Calculated properties

Crystal; Symmetry; Method; Magnetization M [Bohr magnetons per atom]
Nb5LuC6; C2/m; DFT-r2SCAN; 0.00
Sn2Au2Ba; P4/nmm; DFT-r2SCAN; 0.00
ordered Rb0.75K0.25Te; Pbam; r²SCAN+rVV10; 0.00
SnSb; P63/mmc; DFT-r2SCAN; 0.00